tetragonal barium niobium oxide Ba2Nb5O9 (P4/mmm, #123); r2SCAN, for the best-conducting or the mean polarisation (remark: above a zero of ε1 at 0.91 eV that is too damped to count); lowest plasmon excitation energy (polarization-averaged or polarized along the best-conducting direction) 13.37 eV